First-principles data

Calculations on CaO (100)/hexagonal CdS (10-10) with r2SCAN+rVV10 yield a work of separation of 0.714 J/m², a shortest distance across of 2.29 Å and an interface dipole of -2.45 eV.